Calculated properties

At the r2SCAN+rVV10 level, MgNi2Si2 (I4/mmm) shows a N(E) within ~0.2 eV of EF of 0.485 states/eV per atom.
According to r²SCAN, InCrO2 (R-3m) (remark: doubtful) has a N(E) within ~0.2 eV of EF of 0.017 states/eV per atom.
According to optB88-vdW, a Pd2Cu2Sn(110) slab (C2/m) (10.1 Å film) (remark: doubtful) has a N(E) within ~0.2 eV of EF of 0.418 states/eV per atom.
At the PBEsol level, a Sc6Te3SeS2(010) slab (C2/m) (17.4 Å film) shows a N(E) within ~0.2 eV of EF of 0.667 states/eV per atom.
According to HISS, the (100) surface of BaMg2AgZn (I4mm) (6.8 Å film) (remark: doubtful) has a N(E) within ~0.2 eV of EF of 0.676 states/eV per atom.
At the HSE06 level, a Ti4AuIn3(110) slab (P4/mmm) (4.2 Å film) shows a N(E) within ~0.2 eV of EF of 0.869 states/eV per atom.
At the HSE06 level, a Hf2CrN3(010) slab (Immm) (8.9 Å film) shows a N(E) within ~0.2 eV of EF of 0.109 states/eV per atom, an electron spin polarization in an energy window around EF of -2.54 % and a largest atomic spin magnetic moment of 3.286 μB.
According to PBEsol, an AgCu(110) slab (P4/mmm) (6.1 Å film) (remark: doubtful) has a N(E) within ~0.2 eV of EF of 0.270 states/eV per atom.